Calculated properties

crystal  system  method  remark  result
interface-adjacent O vacancy in the SiO₂/4H-SiC(11̄00) heterostructure  0.4 Å from interface 1 in a-SiO₂, coordinated by 2 Si  HSE06  one site in one model; a metastable level; this method missed its lab check  (+1/0) charge transition level above the a-SiO₂ VBM 2.28 eV; (+1/0) charge transition level below the CBM of amorphous SiO₂ 5.20 eV
O vacancy near the interface of SiO2 on Si3N4 (model 2)  3.2 Å from interface 1 in a-SiO₂, coordinated by 2 Si  HSE06  one site in one model; this method missed its lab check  (0/-1) charge transition level above the a-SiO₂ VBM 6.73 eV; (0/-1) charge transition level below the CBM of amorphous SiO₂ 0.74 eV